compound  functional  remark  substitutional Mn energy relative to the most stable Mn site there [eV]  energy difference between the substitutional Mn–vacancy pair on Rh sites and the most stable state of Mn there [eV]  energy difference between the Mn interstitial or interstitialcy and the most stable state of Mn there [eV]
Mn diffusion within the Σ5 symmetric tilt grain boundary with (210) boundary plane and [001] tilt axis in fcc Rh  DFT (PBEsol)  the same calculation in r2SCAN missed its lab check  0.00  1.33  0.60